La replacing Hf in the TiN(001)/m-HfO$_{2}$(010)/TiN(001) MIM stack, interface 1, 2.8 Å from the electrode's outer plane, site bound to 7 O, 9.4×10¹³ /cm² / PBEsol (remark: one site in one model) / Bader electron transfer from the defect to the electrode: -0.36 / lanthanum Bader charge: 2.06 e